Ba2Au3Ga6 (P-62m)
functional: DFT-r2SCAN
hyperbolic spectral bandwidth Δ(ħω): 0.00 eV
average interband dielectric loss factor ε″ over the 800–2500 nm band: 47